{"formula": "antipolar Pbca-ZrO2 with 6.25% of the host cations replaced by titanium", "case": "clamped to the polar phase's (001) plane at +2% biaxial strain, in its own lowest orientation, one quasi-random Zr30Ti2O64 cell", "xc": "HSE06 on r2SCAN+rVV10 geometries", "remark": "not checked against measurements", "theoretical bandgap energy (counting any defect levels) [eV]": 4.60}